{"formula": "lanthanum platinum indium silicide La2Pt4InSi3", "sg": "#115", "case": "biaxially strained by +2% in the (001) plane", "xc": "r2SCAN", "lattice strain perpendicular to the (001) planes [%]": -2.466}
{"formula": "tetragonal YNbO4", "case": "biaxially strained by +2% in the (001) plane", "xc": "r2SCAN", "lattice strain perpendicular to the (001) planes [%]": -1.226}
{"formula": "YFeIrSi2", "sg": "I-4m2", "case": "-1% biaxial strain in the (001) plane", "xc": "r2SCAN", "lattice strain perpendicular to the (001) planes [%]": 0.759}
{"formula": "YHf2Al4", "sg": "I4/mmm", "case": "-1.6% biaxial strain in the (001) plane", "xc": "r2SCAN", "lattice strain perpendicular to the (001) planes [%]": 1.279}
{"formula": "CsNaBr2", "sg": "P4/nmm", "case": "+0.75% biaxial strain in the (001) plane", "xc": "HSE06", "lattice strain perpendicular to the (001) planes [%]": -0.273}
{"formula": "manganese nitride Mn3N2", "sg": "#139", "case": "biaxially strained by +1% in the (001) plane", "xc": "PBEsol", "remark": "not the ground state", "lattice strain perpendicular to the (001) planes [%]": -0.656}
{"formula": "vanadium manganese silicide VMn2Si", "sg": "#123", "case": "biaxially strained by +1.5% in the (001) plane", "xc": "PBEsol", "lattice strain perpendicular to the (001) planes [%]": -1.198}
{"formula": "Fe3Ir intermetallic", "sg": "#123", "case": "biaxially strained by +2.4% in the (001) plane", "xc": "PBEsol", "lattice strain perpendicular to the (001) planes [%]": -2.722}
{"formula": "NiAl4 intermetallic", "sg": "#87", "case": "biaxially strained by -2.4% in the (001) plane", "xc": "r2SCAN", "lattice strain perpendicular to the (001) planes [%]": 1.885}
{"formula": "Ni8CuRhAl10 intermetallic", "sg": "#139", "case": "biaxially strained by +4.5% in the (001) plane", "xc": "r2SCAN", "lattice strain perpendicular to the (001) planes [%]": -4.961}
{"formula": "CrPt12Zn3 intermetallic", "sg": "#123", "case": "biaxially strained by -0.5% in the (001) plane", "xc": "r2SCAN", "lattice strain perpendicular to the (001) planes [%]": 0.604}
{"formula": "Cu2CrGeSe4", "sg": "I-42m", "case": "-1.5% biaxial strain in the (001) plane", "xc": "PBEsol", "lattice strain perpendicular to the (001) planes [%]": 2.452}
{"formula": "Ta3Cu5 intermetallic", "sg": "#123", "case": "biaxially strained by +2.4% in the (001) plane", "xc": "r2SCAN", "lattice strain perpendicular to the (001) planes [%]": -3.997}
{"formula": "Cr8Ru intermetallic", "sg": "#139", "case": "biaxially strained by -1.5% in the (001) plane", "xc": "r2SCAN", "lattice strain perpendicular to the (001) planes [%]": 0.984}
{"formula": "Pb4MnSe2Te3", "sg": "#107", "case": "biaxially strained by -1.2% in the (001) plane", "xc": "HSE06", "remark": "not the ground state", "lattice strain perpendicular to the (001) planes [%]": 0.220}
{"formula": "Cu3SbTe4", "sg": "#121", "case": "biaxially strained by +1% in the (001) plane", "xc": "r2SCAN", "lattice strain perpendicular to the (001) planes [%]": -1.232}
{"formula": "ordered MgTiIrIn0.5Al0.5", "sg": "#115", "case": "biaxially strained by -1% in the (001) plane", "xc": "HSE06", "lattice strain perpendicular to the (001) planes [%]": 1.465}
{"formula": "strontium titanium oxide SrTiO3", "sg": "#87", "case": "biaxially strained by -1% in the (001) plane", "xc": "PBEsol", "lattice strain perpendicular to the (001) planes [%]": 0.552}
{"formula": "TiPt7", "sg": "I4/mmm", "case": "+1% biaxial strain in the (001) plane", "xc": "r2SCAN", "lattice strain perpendicular to the (001) planes [%]": -1.208}
{"formula": "TaPt6Sn intermetallic", "sg": "#123", "case": "biaxially strained by -1.5% in the (001) plane", "xc": "r2SCAN", "lattice strain perpendicular to the (001) planes [%]": 1.726}
{"formula": "Hf2GeSiO8", "sg": "P-4m2", "case": "+1.5% biaxial strain in the (001) plane", "xc": "PBEsol", "lattice strain perpendicular to the (001) planes [%]": -1.494}
{"formula": "Y5NiSe4", "sg": "I4/m", "case": "+1.6% biaxial strain in the (001) plane", "xc": "r2SCAN", "lattice strain perpendicular to the (001) planes [%]": -0.520}
{"formula": "Fr2CuCl5", "sg": "P4/mmm", "case": "-1.5% biaxial strain in the (001) plane", "xc": "r2SCAN", "lattice strain perpendicular to the (001) planes [%]": 1.344}
{"formula": "Sr3AsClBr2", "sg": "#123", "case": "biaxially strained by +1% in the (001) plane", "xc": "HSE06", "lattice strain perpendicular to the (001) planes [%]": -0.250}